DFT results

- restructured a-InGaZnO₄ with OH groups after adsorption of 1.7 HF molecules per nm², 1.16 nm² surface cell: r2SCAN+rVV10 (remark: a rebuilt layer, which a real surface needn't reach; from a provisional projection; one patch of a glass that a learned potential made) mean ICOHP of the intact back bonds to Ga, Zn before the modification (surface O bonded to 1 H of the added atoms) -5.47 eV, mean ICOHP of the intact back bonds to Ga, Zn after the modification (surface O bonded to 1 H of the added atoms) -3.57 eV